reaction Ni(acac)* → Ni* + acac* on Al/Ni-terminated NiAl(110) precovered with 6.4 O per nm², 0.94 nm² cell, acac: acetylacetonate | RPBE//rev-vdW-DF2 (remark: the saddle has no imaginary mode on a rigid slab; the search may have missed a lower arrangement of the layer) | reverse activation barrier from the separately adsorbed products: 0.49 eV | energy of the transition state less that on the clean surface, both relative to the gas: 0.00 eV
the reaction SiCl4* → SiCl3* + Cl* on Si-terminated tetragonal MoSi2(112) precovered with 3.2 CH per nm², 1.24 nm² cell | RPBE//rev-vdW-DF2 (remark: the saddle is mainly another motion than the bond's breaking) | reverse activation barrier from the separately adsorbed products: 2.26 eV | energy of the transition state relative to the gas-phase reactant: 0.83 eV | energy of the transition state less that on the clean surface, both relative to the gas: -0.53 eV
CHC(CH)N* → CHCCH* + N* on Si-terminated CoSi<sub>2</sub>(111) with 16.1 Si/nm² preadsorbed, slab area 1.12 × 10⁻¹⁴ cm² per cell | rev-vdW-DF2 (remark: this method missed its lab check on clean surfaces' barriers; the surface itself rearranges; the products may have a lower form, or attract) | reverse activation barrier from the separately adsorbed products: 1.24 eV
surface reaction O<sub>3</sub>_ads → O<sub>2</sub>_ads + O_ads on Rh(111) with 6.0 × 10¹⁴ cm⁻² of preadsorbed Cl, slab area 1.01 × 10⁻¹⁴ cm² per cell | r2SCAN+rVV10//rev-vdW-DF2 (remark: the same calculation in rev-vdW-DF2 missed its lab check on clean surfaces' barriers; the saddle has no imaginary mode on a rigid slab; the saddle is mainly another motion than the bond's breaking; the slab's lower magnetic state isn't used) | reverse activation barrier from the separately adsorbed products: 2.30 eV | energy of the transition state relative to the gas-phase reactant: -2.36 eV
dissociation of adsorbed CHC into adsorbed C2 and H on Co/Si-terminated CoSi(100) at a preadsorbed Si coverage of 13.7 nm⁻², slab area 1.17 × 10⁻¹⁴ cm² per cell | r2SCAN+rVV10//rev-vdW-DF2 (remark: the same calculation in rev-vdW-DF2 missed its lab check on clean surfaces' barriers; the surface itself rearranges; the layer rearranges into a higher form than its reference, and a lower one may exist; the slab's lower magnetic state isn't used) | reverse activation barrier from the separately adsorbed products: 1.27 eV
SiH<sub>3</sub>I* → SiH<sub>3</sub>* + I* on Si-terminated C54-TiSi<sub>2</sub>(111) (15.4 preadsorbed Si/nm²), slab area 1.36 × 10⁻¹⁴ cm² per cell | r2SCAN+rVV10//rev-vdW-DF2 (remark: the same calculation in rev-vdW-DF2 missed its lab check on clean surfaces' barriers; the surface itself rearranges; the layer rearranges into a lower form than its reference; the layer is metastable) | reverse activation barrier from the separately adsorbed products: 2.05 eV
surface reaction CO(ads) → C(ads) + O(ads) on Ru(10-15) with 14.8 preadsorbed O atoms per nm², slab area 1.35 × 10⁻¹⁴ cm² per cell | rev-vdW-DF2 (remark: this method missed its lab check on clean surfaces' barriers; the surface itself rearranges; the layer rearranges into a higher form than its reference, and a lower one may exist; the barrier may be too high, as the path starts above the reactants' lowest state; the search may have missed a lower arrangement of the layer) | reverse activation barrier from the separately adsorbed products: 0.79 eV
IrF* → Ir* + F* on Si-precovered Ir(111) (16.5 Si/nm²), slab area 1.03 × 10⁻¹⁴ cm² per cell | optB88-vdW//rev-vdW-DF2 (remark: the same calculation in rev-vdW-DF2 missed its lab check on clean surfaces' barriers; the surface itself rearranges; the layer has a lower arrangement that the search missed; the barrier may be far too high, as the path may not begin at the reactant's lowest pose; counts from the reactant's rearranged layer; the top may be too high, as its layer is in a higher form than the reactant's; the layer is metastable) | reverse activation barrier from the separately adsorbed products: 2.21 eV
CH dissociation (CH* → C* + H*) on Mo(110) with atomic oxygen preadsorbed at 10.7 nm⁻², slab area 1.12 × 10⁻¹⁴ cm² per cell | RPBE//rev-vdW-DF2 (remark: the layer rearranges into a lower form than its reference; the layer has a lower arrangement that the search missed; the layer rearranges into a higher form than its reference, and a lower one may exist) | reverse activation barrier from the separately adsorbed products: 1.13 eV
the reaction Al(CH3)3* → Al(CH3)2* + CH3* on Al/Sc-terminated Al3Sc(111) precovered with 16.4 Al per nm², 1.16 nm² cell | r2SCAN+rVV10//rev-vdW-DF2 (remark: the same calculation in rev-vdW-DF2 missed its lab check on clean surfaces' barriers; the surface itself rearranges; the layer rearranges into a lower form than its reference; an adsorbed state may be short-lived; only an estimate, as no saddle converged) | reverse activation barrier from the separately adsorbed products: 0.11 eV
reaction CuCl* → Cu* + Cl* on Al-terminated θ-CuAl2(001) precovered with 15.7 Al per nm², slab area 1.46 × 10⁻¹⁴ cm² per cell | RPBE//rev-vdW-DF2 (remark: the surface itself rearranges; an adsorbed state may be short-lived) | reverse activation barrier from the separately adsorbed products: 0.60 eV
the reaction SiH4* → SiH3* + H* on Ni-terminated δ-Ni2Si(100) (axes b < a < c) precovered with 1.9 (EtCp) per nm², 1.57 nm² cell | rev-vdW-DF2 (remark: this method missed its lab check on clean surfaces' barriers; the top lies below the separated reactants or products) | reverse activation barrier from the separately adsorbed products: -0.12 eV | energy of the transition state relative to the gas-phase reactant: -1.29 eV